Simulation summary

Calculations on PbZrO$_{4}$ [I4$_{1}$/a] with r2SCAN+rVV10 yield a γ_(001) for the most stable termination of 1.229 J m-2. Calculations on SrAgSF [P4/nmm] with r2SCAN+rVV10 yield a γ_(001) for the most stable termination of 1.085 J m-2. Calculations on Zr$_{3}$NbC$_{4}$ [R$\bar{3}$m] (face: (0 0 1)) with r2SCAN yield a γ_(001) for the most stable termination of 3.01 J m-2 and a (001) work function for the energetically most favorable termination of 4.47 eV. With r2SCAN, we obtain for triple perovskite Ba$_{3}$NiNb$_{2}$O$_{9}$ (face: (0 0 1)) a γ_(001) for the most stable termination of 1.03 J m-2.